amorphous phase of InGaZnO4 (270 K/ps quench), In atom (bonded to 5 O at 2.06 to 2.22 Å), defect-free quenched configuration #2 / HSE06 on r²SCAN geometries (remark: such values missed their lab check, which had only other elements; a learned potential made the glass) / ¹¹⁵In C_Q 269 MHz